Computed values

Tl3Cu2CdF9 (space group P-3m1); HSE06; computed bandgap 3.2 eV